Computed values

In3GaAs3Bi [P4/mmm]
functional: r2SCAN
remark: doubtful: two programs disagree under PBEsol
extinction coefficient at 589 nm: 4.692

Ta2B [I4/mcm], +4.5% biaxial strain in the (001) plane
functional: r2SCAN
remark: doubtful: two programs disagree under PBEsol
extinction coefficient at 589 nm: 2.736

KBaHgSb [P4/nmm]
functional: r2SCAN
remark: doubtful
extinction coefficient at 589 nm: 2.752

BeHg3S4 [P-43m], at 1 GPa
functional: HSE06
remark: doubtful: the k-mesh, or the interpolation on it, may be too coarse
extinction coefficient at 589 nm: 0.197

Nb3MoC2N2 [P3m1]
functional: PBEsol
remark: doubtful: two programs disagree under PBEsol
extinction coefficient at 589 nm: 2.387

Ta2VO6 [P42/mnm]
functional: PBEsol
remark: not the ground state; doubtful: two programs disagree under PBEsol
extinction coefficient at 589 nm: 0.666
extinction coefficient at 193 nm: 1.454

Pb2MgMoO6 [C2/m]
functional: PBEsol
remark: doubtful
extinction coefficient at 589 nm: 0.251

BaBi2S4 [Cmcm]
functional: PBEsol
remark: doubtful
extinction coefficient at 589 nm: 0.893

PtGe [P63/mmc]
functional: PBEsol
remark: doubtful: two programs disagree under PBEsol
extinction coefficient at 589 nm: 3.647
refractive index at 193 nm: 1.444

Ag2HgSnS2Se2 [Fmm2]
functional: TM
remark: doubtful
extinction coefficient at 589 nm: 0.838

LiZrPtGa [F-43m]
functional: r2SCAN
remark: doubtful: two programs disagree under PBEsol
extinction coefficient at 589 nm: 0.460

V2Ga [Cmcm]
functional: PBEsol
remark: doubtful: two programs disagree under PBEsol
extinction coefficient at 589 nm: 3.740

Sn2TiSe3Te3 [P3m1]
functional: r²SCAN+rVV10
remark: doubtful
extinction coefficient at 589 nm: 1.347

Hf3GeO [Cmcm], +2.4% uniaxial strain along [100]
functional: PBEsol
remark: doubtful: two programs disagree under PBEsol
extinction coefficient at 589 nm: 2.765

CoV2Si2 [P4/mbm]
functional: r2SCAN
remark: doubtful: two programs disagree under PBEsol
extinction coefficient at 589 nm: 3.067

Lu2Ni4InSi3 [P-4m2]
functional: TASK
remark: doubtful
extinction coefficient at 589 nm: 2.408

CuF3 [C2/m], +4.5% shear strain between [010] and [001]
functional: HSE06+D3(BJ)
extinction coefficient at 589 nm: 0.000